Relaxed structures from a DFT study of interstitial Pt in InAl3As4 (P-43m)

They can include metastable forms and reference structures, such as a clean host or a free molecule. Learned potentials proposed many of the starting structures, and made any amorphous part.

A periodic cell (Al18As24In6Pt, charge +4), relaxed in r2SCAN:
49
Lattice="-5.7807 -5.7807 5.7807 -5.7807 5.7807 5.7807 -5.7807 0 -11.5614" pbc="T T T"
As -7.28 -1.489 -9.999
As -7.314 1.512 -7.243
Al -8.834 -2.781 -5.895
In -5.753 0.025 -5.786
Al -8.735 2.915 -5.798
As -10.046 -4.271 -4.257
As -7.307 -1.571 -4.263
As -13.062 -1.487 -4.263
As -10.078 1.512 -4.267
Al -8.706 0.017 -2.88
Al -2.859 0.036 -2.878
Al -11.564 2.888 -2.872
Al -11.605 -2.868 -2.85
Al -5.629 -2.782 -2.776
As -7.247 -4.257 -1.532
As -10.019 -1.543 -1.548
As -13.16 1.535 -1.451
As -7.287 1.518 -1.528
As -4.205 -1.413 -1.429
As -10.119 4.224 -1.438
In -11.466 -0.083 -0.11
Al -8.693 -2.87 0.014
In -5.784 0.032 0.017
Al -8.663 2.893 -0.018
As -10.059 -4.267 1.519
As -7.303 -1.486 1.477
As -13.097 -1.427 1.532
Pt -13.112 1.522 1.534
As -10.092 1.527 1.541
As -4.278 1.531 1.509
As -7.32 4.288 1.495
Al -11.518 -2.865 2.932
Al -5.815 -2.873 2.873
Al -8.681 -0.054 2.922
Al -2.91 0.028 2.894
Al -5.813 2.877 2.865
Al -14.553 -0.101 3.011
As -4.373 -1.413 4.22
As -7.252 -4.25 4.303
As -10.018 -1.536 4.298
As -7.34 1.533 4.251
As -4.316 4.242 4.256
In -5.799 5.703 5.734
Al -8.65 -2.905 5.809
In -11.474 -0.081 5.816
In -5.838 0.046 5.779
Al -8.647 2.909 5.805
As -10.055 1.543 7.302
Al -8.736 -0.062 8.675

A periodic cell (Al18As24In6Pt, charge +2), relaxed in r2SCAN:
49
Lattice="-5.7807 -5.7807 5.7807 -5.7807 5.7807 5.7807 -5.7807 0 -11.5614" pbc="T T T"
As -7.303 -1.509 -10.01
As -7.367 1.472 -7.206
Al -8.518 -2.794 -5.921
In -11.566 0.003 -5.763
In -5.717 0.016 -5.839
Al -8.702 2.881 -5.719
As -10.641 -4.257 -4.285
As -10.066 1.492 -4.255
As -7.233 -1.456 -4.143
Pt -8.573 -3.612 -3.599
Al -2.862 0.024 -2.893
Al -11.531 2.895 -2.908
Al -5.767 2.851 -2.867
Al -8.701 0.05 -2.814
Al -11.784 -2.743 -2.738
As -15.784 -1.528 -1.534
As -10.097 -1.478 -1.462
As -4.187 -1.44 -1.453
As -13.023 1.505 -1.547
As -7.278 1.518 -1.466
As -10.026 4.255 -1.499
As -7.226 -4.137 -1.446
In -5.782 -0.008 0.009
Al -8.641 2.891 0.038
Al -8.709 -2.833 0.066
In -11.577 0.054 0.054
As -10.057 -4.299 1.524
As -13.007 -1.562 1.497
As -7.293 -1.466 1.531
As -10.033 1.526 1.528
As -4.284 1.504 1.495
As -7.273 4.296 1.516
Al -5.792 -2.857 2.885
Al -8.647 0.04 2.911
Al -2.922 0.024 2.884
Al -5.763 2.88 2.882
Al -14.262 -0.141 2.987
Al -11.399 2.951 2.952
As -10.022 -1.52 4.239
As -7.297 -4.227 4.262
As -4.285 -1.49 4.283
As -7.262 1.525 4.297
In -5.915 5.597 5.593
Al -8.69 -2.886 5.8
In -11.485 -0.083 5.792
Al -8.647 2.895 5.791
As -7.368 -1.431 7.283
As -10.094 1.563 7.262
Al -8.723 0.076 8.655

A periodic cell (Al18As24In6Pt), relaxed in r2SCAN:
49
Lattice="-5.7807 -5.7807 5.7807 -5.7807 5.7807 5.7807 -5.7807 0 -11.5614" pbc="T T T"
As -7.292 1.5 -7.309
In -5.653 0.046 -5.927
Al -8.661 -2.902 -5.841
In -11.537 -0.024 -5.794
Al -8.651 2.856 -5.777
As -10.253 -4.364 -4.336
As -7.207 -1.3 -4.35
As -10.061 1.501 -4.292
Pt -8.035 -3.506 -3.537
Al -11.592 -2.888 -2.913
Al -8.663 0.03 -2.896
Al -2.885 -0.005 -2.914
Al -11.563 2.87 -2.917
Al -5.788 2.856 -2.906
As -10.03 -1.528 -1.532
As -4.246 -1.516 -1.516
As -13.046 1.481 -1.54
As -7.272 1.5 -1.491
As -10.009 4.218 -1.546
As -7.229 -4.353 -1.314
Al -8.655 -2.884 0.032
In -11.545 -0.003 -0.005
In -5.765 -0.028 -0.025
Al -8.644 2.87 0.012
As -10.051 -4.282 1.499
As -13.037 -1.543 1.476
As -7.262 -1.496 1.509
As -10.016 1.484 1.502
As -4.266 1.479 1.475
As -7.271 4.249 1.519
Al -5.775 -2.905 2.874
Al -14.432 -0.054 2.86
Al -8.637 0 2.887
Al -2.882 -0.009 2.869
Al -5.767 2.843 2.876
Al -11.508 2.885 2.881
As -7.275 -4.299 4.246
As -10.006 -1.564 4.229
As -4.267 -1.517 4.247
As -4.223 4.214 4.224
As -7.269 1.49 4.288
In -5.819 5.638 5.651
Al -8.643 -2.927 5.767
In -11.447 -0.139 5.812
Al -8.673 2.866 5.777
As -7.29 -1.503 7.252
As -10.051 1.486 7.282
As -7.295 4.249 7.275
Al -8.649 -0.004 8.648

A periodic cell (Al18As24In6Pt, charge -2), relaxed in r2SCAN with forces of up to 0.12 eV/Å left:
49
Lattice="-5.7807 -5.7807 5.7807 -5.7807 5.7807 5.7807 -5.7807 0 -11.5614" pbc="T T T"
As -7.326 1.486 -7.315
In -11.547 -0.022 -5.77
In -5.739 0.066 -5.82
Al -8.674 2.828 -5.778
Al -8.642 -2.834 -5.71
As -10.237 -4.262 -4.266
As -7.314 -1.308 -4.307
As -10.099 1.516 -4.267
Al -11.65 -2.877 -2.895
Al -8.651 0.109 -2.878
Al -11.581 2.9 -2.901
Al -5.792 2.864 -2.898
Al -2.935 -0.062 -2.844
As -9.967 -1.591 -1.595
As -4.384 -1.64 -1.64
As -13.048 1.481 -1.623
As -15.828 -1.508 -1.504
As -10.052 4.265 -1.512
As -7.263 1.531 -1.441
As -7.329 -4.281 -1.321
In -5.715 -0.076 -0.067
In -11.274 -0.043 -0.065
In -0.051 -0.016 -0.017
Al -8.63 2.93 0.024
Al -8.658 -2.867 0.094
Pt -13.43 0.944 0.955
As -10.039 -4.277 1.534
As -13.051 -1.644 1.463
As -7.257 -1.459 1.541
As -1.545 -1.514 1.483
As -9.912 1.512 1.52
As -4.291 1.493 1.476
As -7.255 4.298 1.535
Al -12.082 2.408 2.401
Al -5.797 -2.894 2.894
Al -8.607 0.028 2.938
Al -2.914 -0.014 2.861
Al -5.772 2.885 2.896
Al -14.444 0.079 2.959
As -7.319 -4.289 4.255
As -10.056 -1.491 4.26
As -4.278 -1.524 4.272
As -7.252 1.524 4.328
Al -8.729 2.943 5.733
Al -8.686 -2.896 5.759
In -11.525 -0.002 5.816
As -7.332 -1.496 7.253
As -10.058 1.531 7.287
Al -8.684 0.01 8.638

A periodic cell (Al18As24In6Pt, charge -1, atomic moments summing to 0.4 μB), relaxed in r2SCAN:
49
Lattice="-5.7807 -5.7807 5.7807 -5.7807 5.7807 5.7807 -5.7807 0 -11.5614" pbc="T T T"
As -7.279 1.48 -7.332
As -10.017 4.243 -7.305
Al -8.65 -2.912 -5.877
In -11.546 -0.029 -5.783
In -5.745 0.018 -5.83
Al -8.653 2.804 -5.804
As -10.195 -4.277 -4.282
As -7.29 -1.352 -4.276
As -10.062 1.485 -4.291
Al -11.573 -2.844 -2.861
Al -2.856 -0.011 -2.915
Al -5.764 2.801 -2.908
Al -11.549 2.877 -2.942
Al -8.722 0.012 -2.836
As -13.067 1.489 -1.65
As -4.237 -1.494 -1.505
As -7.27 1.485 -1.487
As -10.052 4.224 -1.503
As -7.295 -4.281 -1.364
As -10.156 -1.421 -1.412
Al -8.715 -2.844 0.005
In -5.772 -0.024 -0.004
Al -8.615 2.881 0
In -11.75 0.186 0.196
As -10.024 -4.303 1.49
As -13.068 -1.661 1.505
As -7.255 -1.523 1.504
As -9.914 1.5 1.524
As -4.264 1.492 1.478
As -7.241 4.263 1.511
Pt -13.424 1.877 1.87
Al -2.876 -0.011 2.848
Al -5.759 -2.906 2.863
Al -14.444 -0.088 2.872
Al -8.601 -0.026 2.895
Al -11.472 2.879 2.879
Al -5.754 2.867 2.888
As -7.265 -4.29 4.24
As -10.034 -1.541 4.232
As -4.271 -1.5 4.235
As -7.254 1.492 4.289
Al -8.659 -2.919 5.745
In -5.78 5.735 5.723
In -11.514 -0.053 5.764
Al -8.657 2.879 5.769
As -7.296 -1.53 7.24
As -10.048 1.489 7.256
As -7.281 4.264 7.253
Al -8.667 -0.032 8.606

A periodic cell (Al18As24In6Pt, charge +1, atomic moments summing to 0.6 μB), relaxed in r2SCAN with forces of up to 0.13 eV/Å left:
49
Lattice="-5.7807 -5.7807 5.7807 -5.7807 5.7807 5.7807 -5.7807 0 -11.5614" pbc="T T T"
As -7.342 1.504 -7.242
Al -8.578 -2.812 -5.878
In -5.7 0.057 -5.863
In -11.569 0.009 -5.761
Al -8.694 2.883 -5.737
As -10.464 -4.285 -4.319
As -10.074 1.512 -4.258
As -7.218 -1.36 -4.223
Pt -8.36 -3.575 -3.559
Al -5.732 -2.855 -2.86
Al -2.895 0.021 -2.888
Al -11.562 2.901 -2.907
Al -5.783 2.866 -2.87
Al -11.702 -2.801 -2.818
Al -8.692 0.058 -2.836
As -15.804 -1.532 -1.53
As -10.072 -1.493 -1.487
As -4.246 -1.473 -1.482
As -13.042 1.51 -1.532
As -7.291 1.53 -1.46
As -10.038 4.26 -1.51
As -7.204 -4.211 -1.352
In -11.571 0.034 0.032
In -5.786 -0.004 0.004
Al -8.665 2.899 0.041
Al -8.687 -2.833 0.067
As -10.06 -4.27 1.521
As -13.027 -1.547 1.497
As -7.292 -1.456 1.543
As -1.543 -1.509 1.535
As -10.057 1.526 1.531
As -4.291 1.505 1.5
As -7.291 4.286 1.533
Al -5.805 -2.869 2.901
Al -8.665 0.043 2.917
Al -2.916 0.024 2.893
Al -5.783 2.874 2.893
Al -14.323 -0.102 2.961
As -7.309 -4.253 4.271
As -10.027 -1.525 4.254
As -4.294 -1.487 4.281
As -7.284 1.526 4.309
In -5.897 5.624 5.634
Al -8.679 -2.891 5.803
In -11.476 -0.098 5.827
Al -8.688 2.895 5.798
As -7.346 -1.445 7.287
As -10.091 1.538 7.295
Al -8.703 0.054 8.67

A periodic cell (Al18As24In6Pt, charge +3, atomic moments summing to 0.7 μB), relaxed in r2SCAN:
49
Lattice="-5.7807 -5.7807 5.7807 -5.7807 5.7807 5.7807 -5.7807 0 -11.5614" pbc="T T T"
As -7.308 -1.514 -9.983
As -7.337 1.504 -7.231
Al -8.877 -2.778 -5.828
In -5.761 0.02 -5.792
Al -8.743 2.907 -5.775
As -10.151 -4.27 -4.252
As -7.303 -1.542 -4.268
As -13.098 -1.472 -4.241
As -10.09 1.513 -4.237
Al -8.697 0.018 -2.868
Al -2.862 0.033 -2.892
Al -11.653 -2.871 -2.842
Al -11.576 2.89 -2.828
As -7.247 -4.26 -1.58
As -10.042 -1.543 -1.556
As -4.21 -1.444 -1.466
As -7.261 1.512 -1.538
As -13.16 1.539 -1.371
As -10.092 4.236 -1.442
Al -8.681 -2.874 -0.024
In -11.417 -0.067 -0.036
In -5.766 0.021 -0.003
Al -8.605 2.909 -0.027
As -10.046 -4.266 1.493
As -13.096 -1.451 1.522
As -7.279 -1.509 1.456
Pt -13.136 1.541 1.503
As -9.97 1.522 1.509
As -4.283 1.523 1.505
As -7.281 4.313 1.483
Al -11.514 -2.868 2.902
Al -5.818 -2.888 2.879
Al -8.625 -0.044 2.903
Al -2.924 0.025 2.902
Al -5.802 2.885 2.869
Al -11.39 2.951 2.926
Al -14.574 -0.074 2.952
As -4.386 -1.422 4.239
As -7.276 -4.256 4.302
As -10.006 -1.522 4.265
As -7.313 1.53 4.267
As -4.33 4.248 4.287
Al -8.666 -2.893 5.807
In -11.46 -0.054 5.781
In -5.842 0.043 5.808
Al -8.655 2.899 5.803
In -5.84 5.708 5.766
As -10.052 1.535 7.309
Al -8.745 -0.04 8.724

A periodic cell (Al18As24In6Pt, charge +1, atomic moments summing to 0.6 μB), relaxed in r2SCAN with forces of up to 0.27 eV/Å left:
49
Lattice="-5.7807 -5.7807 5.7807 -5.7807 5.7807 5.7807 -5.7807 0 -11.5614" pbc="T T T"
As -7.295 1.468 -7.281
Al -8.597 -2.852 -5.898
In -5.617 0.049 -5.893
In -11.546 -0.018 -5.793
Al -8.656 2.853 -5.78
As -7.267 -1.317 -4.37
As -10.274 -4.307 -4.335
As -10.066 1.504 -4.296
Pt -8.144 -3.495 -3.499
Al -11.635 -2.863 -2.872
Al -8.689 0.042 -2.884
Al -2.874 -0.022 -2.906
Al -11.571 2.872 -2.936
Al -5.78 2.851 -2.893
As -10.025 4.222 -1.558
As -10.035 -1.531 -1.524
As -4.275 -1.528 -1.538
As -13.029 1.477 -1.545
As -7.27 1.491 -1.495
As -7.245 -4.362 -1.313
Al -8.668 -2.872 0.048
In -11.536 -0.003 -0.007
In -5.758 -0.028 -0.023
Al -8.637 2.878 -0.007
As -10.032 -4.283 1.524
As -13.013 -1.559 1.465
As -7.259 -1.495 1.504
As -10.014 1.487 1.486
As -4.263 1.48 1.476
As -7.266 4.261 1.497
Al -5.786 -2.912 2.868
Al -14.333 -0.106 2.914
Al -8.631 0.004 2.881
Al -2.891 -0.011 2.868
Al -11.517 2.836 2.868
Al -5.767 2.846 2.864
As -9.99 -1.566 4.221
As -4.289 -1.518 4.241
As -4.218 4.213 4.219
As -7.267 -4.306 4.255
As -7.267 1.494 4.278
In -5.813 5.622 5.65
Al -8.641 -2.932 5.77
In -11.387 -0.141 5.83
Al -8.671 2.875 5.752
As -7.299 -1.498 7.257
As -10.034 1.511 7.283
As -7.301 4.255 7.271
Al -8.655 0.002 8.649

A periodic cell (Al18As24In6Pt, charge +1, atomic moments summing to 0.6 μB), relaxed in r2SCAN with forces of up to 0.21 eV/Å left:
49
Lattice="-5.7807 -5.7807 5.7807 -5.7807 5.7807 5.7807 -5.7807 0 -11.5614" pbc="T T T"
Al -8.649 -0.008 -8.655
As -7.291 1.517 -7.285
Al -8.691 -2.88 -5.82
In -11.535 -0.002 -5.761
In -5.783 0.02 -5.799
Al -8.672 2.888 -5.774
As -10.092 -4.234 -4.306
As -7.33 -1.48 -4.336
As -10.041 1.507 -4.263
As -13.025 4.282 -4.233
Al -2.864 0.081 -2.953
Al -11.592 -2.874 -2.895
Al -14.445 -0.006 -2.871
Al -8.671 -0.011 -2.88
Al -11.544 2.874 -2.871
As -15.83 -1.499 -1.481
As -10.088 -1.492 -1.518
As -13.068 1.513 -1.502
As -7.327 1.562 -1.516
As -10.069 4.291 -1.503
As -4.089 -1.433 -1.41
Pt -6.24 -2.298 -0.692
Al -8.732 -2.879 -0.035
In -11.573 0.017 -0.006
Al -8.681 2.942 0.002
In -5.828 0.234 0.095
As -10.089 -4.241 1.503
As -13.072 -1.483 1.493
As -10.067 1.543 1.503
As -7.287 4.267 1.537
As -7.291 -1.49 1.581
As -4.215 1.564 1.554
Al -14.555 -0.022 2.792
Al -11.727 2.806 2.774
Al -11.584 -2.855 2.893
Al -5.76 -2.899 2.917
Al -8.719 0.06 2.921
Al -5.779 2.907 2.938
As -7.283 -4.274 4.287
As -10.05 -1.508 4.267
As -4.281 -1.489 4.263
As -13.151 1.341 4.32
As -7.265 1.492 4.295
Al -8.645 -2.86 5.77
In -11.527 -0.053 5.823
In -5.787 5.775 5.781
Al -8.591 2.859 5.861
As -7.287 -1.484 7.282
As -10.048 1.494 7.309

A periodic cell (Al18As24In6Pt), relaxed in r2SCAN:
49
Lattice="-5.7807 -5.7807 5.7807 -5.7807 5.7807 5.7807 -5.7807 0 -11.5614" pbc="T T T"
Al -8.69 -0.065 -8.644
As -7.345 1.518 -7.295
As -10.057 -1.552 -7.243
As -10.17 4.299 -7.067
In -5.837 -0.003 -5.791
Al -8.682 -2.924 -5.726
Al -8.693 2.877 -5.72
As -12.88 -1.466 -4.32
As -13.074 4.243 -4.251
As -10.046 -4.301 -4.214
As -7.291 -1.531 -4.25
As -10.063 1.471 -4.239
Al -11.541 -2.899 -2.853
Al -8.703 -0.054 -2.876
Al -14.451 0.028 -2.852
Al -2.944 -0.032 -2.9
Al -11.569 2.862 -2.876
Al -5.795 2.878 -2.9
As -7.279 -4.316 -1.468
As -10.046 -1.542 -1.45
As -4.306 -1.529 -1.5
As -13.073 1.5 -1.47
As -7.366 1.536 -1.546
As -10.093 4.267 -1.497
In -5.926 -0.043 -0.11
Al -8.673 -2.941 0.033
In -11.573 -0.028 0.009
Al -8.725 2.891 0.008
As -10.094 -4.306 1.507
As -13.071 -1.518 1.526
As -7.307 -1.528 1.52
As -4.368 1.294 1.486
As -10.083 1.488 1.504
As -7.342 4.257 1.507
Al -5.787 -2.885 2.903
Al -14.446 -0.035 2.928
Al -8.714 -0.029 2.875
Al -11.58 2.85 2.908
Al -5.868 2.878 2.922
As -7.341 -4.274 4.231
As -10.089 -1.524 4.255
As -7.381 1.508 4.267
Al -8.697 -2.914 5.744
In -5.749 0.105 5.673
In -11.544 -0.049 5.832
Al -8.715 2.897 5.815
In -5.909 -5.658 5.867
As -10.073 1.512 7.315
Pt -9.351 -2.231 8.022

A periodic cell (Al18As24In6Pt), relaxed in r2SCAN with forces of up to 0.18 eV/Å left:
49
Lattice="-5.7807 -5.7807 5.7807 -5.7807 5.7807 5.7807 -5.7807 0 -11.5614" pbc="T T T"
As -10.049 -1.452 -7.29
As -7.279 1.547 -7.29
In -11.543 -5.756 -5.78
Al -8.688 -2.83 -5.776
In -5.79 -0.009 -5.799
Al -8.694 2.941 -5.805
As -10.071 -4.223 -4.292
As -7.306 -1.46 -4.266
As -10.079 1.553 -4.313
As -4.228 1.366 -4.23
Al -11.572 -2.835 -2.912
Al -5.775 -2.822 -2.887
Al -8.643 0.128 -2.919
Al -11.557 2.943 -2.92
Al -2.797 0.005 -2.805
As -10.015 -1.436 -1.636
As -7.262 -4.216 -1.493
As -4.263 -1.467 -1.487
As -13.102 1.585 -1.539
As -7.271 1.559 -1.485
As -10.045 4.315 -1.536
Al -8.627 -2.848 0.017
In -5.771 0.038 0.001
In -11.59 0.177 -0.023
Al -8.669 2.954 -0.004
Pt -10.988 -2.349 0.556
As -7.257 -1.462 1.516
As -1.509 -1.461 1.49
As -13.196 -1.45 1.543
As -4.272 1.545 1.496
As -10.05 1.584 1.509
As -7.266 4.315 1.502
Al -11.546 -2.851 2.923
Al -5.76 -2.84 2.894
Al -8.685 0.024 2.871
Al -2.887 0.048 2.88
Al -14.469 0.124 2.917
Al -5.783 2.911 2.879
As -7.251 -4.212 4.306
As -10.044 -1.464 4.293
As -7.295 1.534 4.262
Al -8.67 -2.841 5.791
In -11.552 0.04 5.781
In -5.794 0.031 5.764
Al -8.666 2.915 5.779
As -7.297 -1.452 7.28
As -10.058 1.549 7.285
Al -8.685 0.041 8.658
As -10.068 -1.466 10.027

A periodic cell (Al18As24In6Pt, charge -1, atomic moments summing to 0.4 μB), relaxed in r2SCAN:
49
Lattice="-5.7807 -5.7807 5.7807 -5.7807 5.7807 5.7807 -5.7807 0 -11.5614" pbc="T T T"
Al -8.64 0.042 -8.625
As -10.046 4.272 -7.26
As -7.195 1.422 -7.175
Al -8.766 -2.861 -5.823
Al -8.654 2.858 -5.795
In -5.58 -0.2 -5.563
As -10.121 -4.245 -4.314
As -7.463 -1.487 -4.293
As -10.118 1.532 -4.314
Al -11.614 -2.916 -2.864
Al -5.918 -2.843 -2.909
Al -8.752 0.049 -2.919
Al -2.928 0.103 -2.912
Al -11.62 2.912 -2.945
As -10.082 4.286 -1.651
As -10.107 -1.467 -1.55
As -7.361 -4.253 -1.51
As -13.119 1.546 -1.524
As -7.307 1.522 -1.542
As -4.345 -1.478 -1.362
In -11.643 -0.013 -0.052
Al -8.711 2.924 -0.098
Al -8.711 -2.793 -0.03
In -0.027 -0.008 -0.014
In -5.824 0.092 0.044
As -10.07 -4.102 1.508
As -13.124 -1.473 1.494
As -7.292 -1.482 1.495
As -1.547 -1.476 1.495
As -10.101 1.363 1.49
As -4.254 1.523 1.549
As -7.16 4.31 1.491
Pt -9.692 3.888 1.897
Al -14.507 0.047 2.83
Al -5.805 -2.87 2.873
Al -11.6 -2.802 2.892
Al -8.693 -0.032 2.899
Al -5.765 2.9 2.915
As -4.324 -1.465 4.237
As -7.296 -4.243 4.286
As -10.073 -1.492 4.313
As -7.33 1.528 4.269
In -11.566 0.081 5.737
Al -8.69 -2.875 5.807
In -5.83 0.007 5.767
Al -8.702 2.9 5.805
As -7.309 -1.496 7.306
As -10.074 1.515 7.304
Al -8.705 0.007 8.678

A periodic cell (Al18As24In6Pt, charge -2), relaxed in r2SCAN:
49
Lattice="-5.7807 -5.7807 5.7807 -5.7807 5.7807 5.7807 -5.7807 0 -11.5614" pbc="T T T"
As -7.319 1.54 -7.276
Al -8.849 -3.076 -5.978
Al -8.696 2.918 -5.759
In -11.482 -0.025 -5.742
In -5.88 0.013 -5.693
As -7.522 -1.709 -4.529
As -10.152 -4.343 -4.306
As -9.987 1.493 -4.231
As -13.043 4.235 -4.172
Al -11.558 -2.876 -2.888
Al -5.832 -2.561 -2.887
Al -8.407 0 -2.92
Pt -5.817 0.005 -2.881
Al -5.827 2.78 -2.87
Al -3.146 0.01 -2.829
Al -11.497 2.879 -2.828
As -7.266 -4.18 -1.571
As -10.025 -1.408 -1.591
As -13.055 1.419 -1.557
As -10.091 4.376 -1.452
As -4.123 -1.678 -1.266
As -7.445 1.709 -1.319
Al -8.629 -2.761 -0.116
In -5.777 0.033 -0.077
In -11.517 0.01 0.038
In -0.13 -0.027 -0.022
Al -8.797 3.053 0.165
As -9.986 -4.114 1.375
As -13.062 -1.498 1.522
As -7.323 -1.41 1.47
As -4.307 1.533 1.51
As -10.154 1.606 1.605
As -7.356 4.385 1.613
Al -5.9 -2.894 2.838
Al -14.45 0.037 2.893
Al -8.736 0.041 2.906
Al -2.919 0.014 2.899
Al -5.838 2.902 2.907
As -4.356 -1.547 4.181
As -7.398 -4.271 4.263
As -10.116 -1.504 4.273
As -7.249 1.443 4.324
As -4.327 4.267 4.303
Al -8.709 -2.86 5.784
In -11.651 0.013 5.75
Al -8.56 2.733 5.967
As -7.288 -1.513 7.271
As -10.119 1.433 7.34
Al -8.7 -0.059 8.673

A periodic cell (Al18As24In6Pt, charge -2), relaxed in r2SCAN:
49
Lattice="-5.7807 -5.7807 5.7807 -5.7807 5.7807 5.7807 -5.7807 0 -11.5614" pbc="T T T"
Al -8.622 0.054 -8.611
As -10.035 4.268 -7.253
As -7.164 1.4 -7.147
Al -8.787 -2.859 -5.834
Al -8.638 2.849 -5.802
In -5.472 -0.31 -5.459
As -10.14 -4.243 -4.331
As -7.521 -1.475 -4.311
As -10.123 1.534 -4.327
Al -5.917 -2.805 -2.953
Al -11.624 2.909 -2.961
Al -11.626 -2.926 -2.858
Al -8.76 0.061 -2.92
Al -2.979 0.105 -2.946
As -10.089 4.298 -1.714
As -10.109 -1.464 -1.566
As -7.351 -4.24 -1.524
As -13.105 1.542 -1.509
As -7.314 1.533 -1.53
As -4.341 -1.487 -1.341
Al -8.743 2.967 -0.102
Al -8.706 -2.77 -0.039
In -11.621 -0.036 -0.03
In -0.042 -0.014 -0.023
In -5.814 0.093 0.045
As -10.086 -4.035 1.497
As -13.139 -1.464 1.499
As -7.277 -1.484 1.491
As -1.555 -1.48 1.497
As -10.089 1.334 1.505
As -7.136 4.302 1.509
As -4.239 1.518 1.56
Pt -9.692 3.896 1.885
Al -14.513 0.065 2.817
Al -5.81 -2.883 2.87
Al -11.608 -2.775 2.9
Al -8.698 -0.065 2.896
Al -5.748 2.898 2.915
As -4.331 -1.468 4.22
As -7.316 -4.252 4.275
As -10.076 -1.489 4.337
As -7.335 1.523 4.264
In -11.578 0.082 5.749
Al -8.686 -2.878 5.814
In -5.829 0.005 5.757
Al -8.707 2.896 5.816
As -7.307 -1.493 7.308
As -10.068 1.507 7.315
Al -8.696 0.009 8.69

A periodic cell (Al18As24In6Pt, charge +1, atomic moments summing to 0.6 μB), relaxed in r2SCAN with forces of up to 0.14 eV/Å left:
49
Lattice="-5.7807 -5.7807 5.7807 -5.7807 5.7807 5.7807 -5.7807 0 -11.5614" pbc="T T T"
Al -8.675 -0.07 -8.626
As -10.053 -1.564 -7.258
As -7.319 1.499 -7.275
As -10.096 4.311 -7.062
In -5.814 -0.025 -5.778
Al -8.681 -2.917 -5.725
Al -8.659 2.848 -5.69
As -7.299 -1.522 -4.251
As -10.096 1.455 -4.252
As -10.054 -4.315 -4.242
As -12.876 -1.439 -4.241
As -13.088 4.233 -4.248
Al -8.702 -0.039 -2.882
Al -2.939 -0.004 -2.888
Al -11.574 2.86 -2.874
Al -5.793 2.875 -2.896
Al -11.506 -2.922 -2.824
As -7.299 -4.296 -1.481
As -10.034 -1.531 -1.452
As -4.296 -1.526 -1.516
As -13.073 1.499 -1.457
As -7.357 1.534 -1.536
As -10.092 4.261 -1.505
In -5.939 -0.08 -0.143
Al -8.673 -2.929 0.038
In -11.575 -0.042 0.008
Al -8.736 2.886 0.004
In -0.144 0.088 0.089
As -10.09 -4.299 1.508
As -13.068 -1.514 1.538
As -7.307 -1.512 1.534
As -4.375 1.286 1.496
As -10.094 1.485 1.497
As -7.358 4.283 1.486
Al -5.898 2.845 2.811
Al -5.796 -2.887 2.904
Al -14.456 -0.03 2.926
Al -8.711 -0.001 2.877
Al -11.588 2.854 2.896
As -7.34 -4.255 4.275
As -10.097 -1.503 4.257
As -7.356 1.525 4.277
In -5.75 0.065 5.647
Al -8.768 -2.907 5.749
In -11.58 -0.029 5.796
Al -8.72 2.905 5.805
As -10.105 1.522 7.279
Pt -9.28 -2.293 8.126
Al -8.666 0.097 8.654

A periodic cell (Al18As24In6Pt, charge +1, atomic moments summing to 0.6 μB), relaxed in r2SCAN with forces of up to 0.15 eV/Å left:
49
Lattice="-5.7807 -5.7807 5.7807 -5.7807 5.7807 5.7807 -5.7807 0 -11.5614" pbc="T T T"
As -7.327 1.475 -7.295
Al -8.662 -2.782 -5.888
In -5.824 -0.034 -5.804
Al -8.675 2.856 -5.772
As -7.334 -1.517 -4.274
As -10.081 1.485 -4.303
As -10.088 -4.278 -4.137
Al -11.556 2.924 -2.987
Al -5.827 -2.917 -2.9
Al -11.686 -2.846 -2.88
Al -8.716 -0.008 -2.89
Al -2.998 0.006 -2.928
Al -5.829 2.859 -2.889
As -7.315 -4.285 -1.496
As -10.085 -1.542 -1.535
As -4.346 -1.504 -1.526
As -12.946 1.507 -1.514
As -7.335 1.483 -1.501
As -10.105 4.239 -1.509
Pt -15.115 0.631 -0.5
In -0.284 -0.138 -0.127
Al -8.716 -2.914 -0.006
In -11.531 -0.051 0.029
In -5.846 -0.025 0.003
Al -8.722 2.858 -0.008
As -10.136 -4.283 1.467
As -13.093 -1.524 1.509
As -7.343 -1.527 1.505
As -1.628 -1.535 1.527
As -10.081 1.49 1.518
As -4.36 1.526 1.493
As -7.378 4.302 1.47
Al -5.931 2.891 2.831
Al -5.834 -2.914 2.886
Al -14.448 -0.047 2.943
Al -8.713 -0.02 2.893
Al -2.982 0.046 2.88
As -7.415 -4.258 4.231
As -4.348 -1.471 4.231
As -4.276 4.167 4.213
As -10.11 -1.518 4.257
As -7.353 1.506 4.278
Al -8.77 2.875 5.749
Al -8.756 -2.879 5.778
In -11.602 -0.026 5.759
In -5.827 0.016 5.758
As -7.343 -1.483 7.253
As -10.13 1.498 7.259
Al -8.723 0.03 8.613

A periodic cell (Al18As24In6Pt), relaxed in r2SCAN with forces of up to 0.15 eV/Å left:
49
Lattice="-5.7807 -5.7807 5.7807 -5.7807 5.7807 5.7807 -5.7807 0 -11.5614" pbc="T T T"
Al -8.647 -0.004 -8.671
As -7.278 1.507 -7.298
Al -8.67 -2.884 -5.814
In -11.531 -0.008 -5.781
In -5.779 -0.006 -5.805
Al -8.667 2.874 -5.788
As -10.088 -4.253 -4.325
As -7.292 -1.507 -4.323
As -10.032 1.487 -4.27
As -13.046 4.271 -4.262
Al -11.581 -2.883 -2.914
Al -8.64 -0.027 -2.876
Al -2.877 0.083 -2.924
Al -11.549 2.867 -2.894
As -4.134 -1.502 -1.558
As -15.825 -1.505 -1.501
As -10.082 -1.512 -1.533
As -13.065 1.502 -1.515
As -7.289 1.55 -1.517
As -10.061 4.274 -1.524
Pt -6.372 -2.321 -0.648
Al -8.722 -2.895 -0.021
In -11.564 -0.008 -0.026
In -5.735 0.153 0.015
Al -8.668 2.919 -0.005
As -10.086 -4.264 1.487
As -13.073 -1.499 1.474
As -10.063 1.509 1.468
As -4.23 1.55 1.534
As -7.29 4.277 1.528
As -7.334 -1.496 1.606
Al -14.533 -0.02 2.793
Al -11.575 2.878 2.822
Al -11.568 -2.861 2.875
Al -5.772 -2.88 2.896
Al -8.686 0.077 2.901
Al -5.782 2.904 2.913
As -7.268 -4.263 4.281
As -10.032 -1.504 4.252
As -4.261 -1.498 4.257
As -13.124 1.329 4.255
As -7.257 1.506 4.299
Al -8.647 -2.867 5.763
In -11.542 -0.053 5.79
Al -8.64 2.892 5.794
In -5.794 5.762 5.763
As -7.284 -1.485 7.272
As -10.06 1.505 7.279
Al -8.672 0.006 8.665
